Task: estimate the HSE06 hybrid DFT result for Ge1 S2 Si1 Y4(100) surface (I$\bar{4}$m2, No. 119) (11.3 Å thick film).
Answer: mean density of states in a window of roughly ±0.2 eV centred on E$_{F}$ 0.120 states/eV per atom

Task: estimate the PBEsol+D3(BJ) result for Al1 As1 Ga1 N1 (Pmn2$_{1}$, No. 31).
Answer: mean density of states in a window of roughly ±0.2 eV centred on E$_{F}$ 0.078 states/eV per atom

Q: What does r2SCAN+SOC give for As1 Ba1 In1(001) surface (Pnma, No. 62) (9.5 Å thick film)?
A: The mean density of states in a window of roughly ±0.2 eV centred on E$_{F}$ is 0.206 states/eV per atom.

Q: What does SOGGA give for L12 NbRu$_{3}$(311) surface (7.0 Å thick film)?
A: The mean density of states in a window of roughly ±0.2 eV centred on E$_{F}$ is 1.123 states/eV per atom.

Task: estimate the DFT-LDA result for In1 Mg5 Pt6(001) surface (Immm, No. 71) (12.5 Å thick film).
Answer: mean density of states in a window of roughly ±0.2 eV centred on E$_{F}$ 0.373 states/eV per atom

Q: What does r2SCAN meta-GGA give for a (010) surface slab of Hf2 In3 Zr1 (~13 Å thick ({110} of the parent tetragonal lattice), outermost In replaced by Sn) (remark: doubtful)?
A: The mean density of states in a window of roughly ±0.2 eV centred on E$_{F}$ is 0.588 states/eV per atom.

Q: What does DFT (PBEsol) give for SnGe4C (I-4m2)?
A: The mean density of states in a window of roughly ±0.2 eV centred on E$_{F}$ is 0.250 states/eV per atom.

Q: What does DFT (PBEsol) give for a (10-10) film of Sr2Cu3Al6 (about 13 Å thick (on the ordered crystal's own axes), with Au for the outermost Cu)?
A: The mean density of states in a window of roughly ±0.2 eV centred on E$_{F}$ is 0.414 states/eV per atom.

Task: estimate the r2SCAN+rVV10 result for Mn1 V10(100) surface (C2/m, No. 12) (20.6 Å thick film).
Answer: mean density of states in a window of roughly ±0.2 eV centred on E$_{F}$ 1.359 states/eV per atom

Task: estimate the r2SCAN+rVV10 result for Al3 Co1 Sc3 Sn2 (P$\bar{6}$2m, No. 189).
Answer: mean density of states in a window of roughly ±0.2 eV centred on E$_{F}$ 0.333 states/eV per atom

Q: What does r2SCAN meta-GGA give for Ag7 In6(10$\bar{1}$1) surface (R$\bar{3}$m, No. 166) (4.8 Å thick film)?
A: The mean density of states in a window of roughly ±0.2 eV centred on E$_{F}$ is 0.461 states/eV per atom.

Q: What does DFT (PBEsol) give for Mg1 Pd6 Zn5(010) surface (Cmmm, No. 65) (12.3 Å thick film)?
A: The mean density of states in a window of roughly ±0.2 eV centred on E$_{F}$ is 0.395 states/eV per atom.